| crystal | space group | method | remark | E_form [eV atom⁻¹] |
|---|---|---|---|---|
| BaSrZr2Te6 | P-6m2 | DFT-PBEsol | - | -1.09 |
| Hf2NbSiO8 | Cmm2 | MACE-MPA-0 (machine-learned potential) | - | -3.11 |
| ordered GaAs0.6Sb0.4 | R3m | MACE-MPA-0+D3(BJ) (machine-learned potential) | - | -0.20 |
| ZrSn2N4 | R3m | DFT-PBEsol | doubtful | -0.42 |